DFT results

rev-vdW-DF2//r2SCAN+rVV10 gives the reaction Si2H6(g) → SiH3* + SiH3* (dissociative adsorption) at the two atoms of one dimer (bare Si and bare Si) on otherwise Cl-passivated Si(001)-2×1 surface (periodic surface cell, 2.36 nm²) (remark: not checked against measurements) a ΔE_ads before reaction (negative if bound) of -0.67 eV and an energy change on going from the separated reactants to the product of -2.47 eV.
HSE06-D3(BJ)//r2SCAN+rVV10 gives the reaction O-Hf(C5H5)(NMe2)2* + H → O-Hf(C5H5)(NMe2)* + HNMe2 (ligand's removal by a hydrogen atom; following O-H* + HfCp(NMe2)3 → O-Hf(C5H5)(NMe2)2* + HNMe2; the grafted Hf is bonded to one O of the surface) on α-cristobalite SiO2(101) with 4.9 single Si-OH groups per nm² (periodic surface cell, 1.63 nm²) (remark: not checked against measurements; the surface has already gained unpaired spins) a ΔE_ads before reaction (negative if bound) of -0.43 eV.